Calculated properties

La4Ti3O12 (R-3) by MACE-MPA-0 (machine-learned potential) -> E_f -3.50 eV/atom
ZrTi2SnSe8 (No. 12), free-standing 2D crystal, 1 layer by r2SCAN+D3(BJ) -> E_f -1.01 eV/atom
Fe4As4TeSe3 (No. 1) by PET-OMat-S (machine-learned potential) -> E_f -0.30 eV/atom
ZnTa2O6 (No. 12) by DFT-PBEsol -> E_f -2.48 eV/atom
RbAuC2 (P4/mmm) by DFT-PBEsol -> E_f 0.25 eV/atom
Mg2InAsN4 (Pmn21) by DFT (LDA) (remark: doubtful: it includes the strain energy of another functional's geometry) -> E_f -0.62 eV/atom
Ta3V2Re6Si (Cmmm) by DFT (r2SCAN) -> E_f -0.39 eV/atom
Ag2HgSiS4 (No. 31) by optPBE-vdW (remark: doubtful: it includes the strain energy of another functional's geometry) -> E_f -0.39 eV/atom